First-principles data

ωB97M-V/C-PCM//B3LYP-D4 predicts that the aqueous GaCl2(H2O)-NH2 + HBr reaction (Ga–N cleavage, GaN cluster model) (3 more waters included explicitly, 1 mol dm⁻³ etchant with its components already associated, metal first takes up the new ligand) (remark: this method missed its lab check; the change with temperature is unreliable; the metal has fewer neighbors than in many solids, so may react far more easily than its film; the metal may hold too few waters; ωB97M-V's barriers on metals are below measured ones) has a log10 of the Eyring rate constant per bond (s⁻¹) at 80 °C and 1 M preassociated etchant of 5.9. PBE0-D3(BJ)/SMD//B3LYP-D4 gives scission of the Si-O bond of SiH(CH3)2-OSiH3 by water in aqueous medium, with SiH(CH3)2-OSiH3 a cluster model of a silylated oxide or low-k film (3 additional explicit water molecules, pure water, direct pathway without an adduct) (remark: this method missed its lab check; the change with temperature is unreliable) a log10 of the per-bond transition state theory rate in s⁻¹ at 80 °C in pure H2O of -5.6 and a log10 of the per-bond transition state theory rate in s⁻¹ at 160 °C in pure H2O of -3.9. LC-ωPBE-D3(BJ)/SMD//B3LYP-D4 predicts that the aqueous cleavage of the Ga-O bond of Ga(OH)2(H2O)-OIn(OH)2(H2O) (a cluster model of an oxide of In, Ga, Zn or Sn, such as IGZO or ITO) by HF with H3O⁺ (3 more waters included explicitly, 1 mol dm⁻³ etchant with its components already associated, metal first takes up the new ligand) (remark: this method missed its lab check; the change with temperature is unreliable; the metal has fewer neighbors than in many solids, so may react far more easily than its film; the metal may hold too few waters; ωB97M-V's barriers on metals are below measured ones; forms with a further bridge, which can be much lower, were left out) has a log10 of the Eyring rate constant per bond (s⁻¹) at 80 °C and 1 M preassociated etchant of 8.1. LC-ωPBE-D3(BJ)/SMD//B3LYP-D4 gives the aqueous cleavage of the Si-O bond of SiF3-OSi(OH)3 (a cluster model of SiO2) by F⁻ (6 further explicit waters, etchant at 1 mol/L, associative path) (remark: this method missed its lab check; the change with temperature is unreliable) a log10 of the per-bond transition state theory rate in s⁻¹ at 80 °C in 1 M etchant of 8.3. r2SCAN-D4/SMD//B3LYP-D4 predicts that the cleavage of the Si–Si bond in the Si cluster model Si(OH)3-SiH(SiH3)2 by aqueous OH⁻ (1 M etchant, 3 more waters treated explicitly, associative channel) (remark: this method missed its lab check; the change with temperature is unreliable) has a log10 of the per-bond transition state theory rate in s⁻¹ at 80 °C in 1 M etchant of 4.6. r2SCAN-D4/SMD//B3LYP-D4 predicts that the wet-etch step in which aqueous F⁻ together with NH4⁺ breaks the Si-Ge bond of SiH(GeH3)2-GeH3 (cluster model for SiGe) (with 3 extra water molecules treated explicitly, 1 mol L⁻¹ preassembled etchant, via an associative pathway) (remark: this method missed its lab check; the change with temperature is unreliable; ωB97M-V's barriers for Ge and SiGe are far above those from measured etch rates) has a log10 of the Eyring rate constant per bond (s⁻¹) at 80 °C and 1 M preassociated etchant of -2.5. r2SCAN-D4/SMD//B3LYP-D4 gives the aqueous cleavage of the B-N bond of B(NH2)2-NHB(NH2)2 (a cluster model of boron nitride) by H3PO4 (3 further explicit waters, etchant at 1 mol/L, associative path) (remark: this method missed its lab check; the change with temperature is unreliable; probably overstates the barrier, as another protonated group would leave first) a log10 of the per-bond transition state theory rate in s⁻¹ at 80 °C in 1 M etchant of 5.7 and a log10 of the per-bond transition state theory rate in s⁻¹ at 160 °C in 1 M etchant of 7.2. r2SCAN-D4/SMD//B3LYP-D4 predicts that the aqueous Ti(OH)3-OTi(OH)3 + HBr reaction (Ti–O cleavage, TiO2 cluster model) (3 more waters included explicitly, 1 mol dm⁻³ etchant with its components already associated, metal first takes up the new ligand) (remark: this method missed its lab check; rough, as its top isn't a saddle; the metal has fewer neighbors than in many solids, so may react far more easily than its film; the metal may hold too few waters; ωB97M-V's barriers on metals are below measured ones; forms with a further bridge, which can be much lower, were left out) has a log10 of the Eyring rate constant per bond (s⁻¹) at 25 °C and 1 M preassociated etchant of 3.2.